Computed values

1. CuAu-type CuInSe2: HSE06 calculated bandgap 0.68 eV [experimental value: CuInSe2 (I-42d): band gap 1.0 eV]
2. trigonal Ba3Mg2Cu2As4 [#164], on the lattice of Ba3Mg2Cu2Sb4: HSE06 calculated bandgap 0.62 eV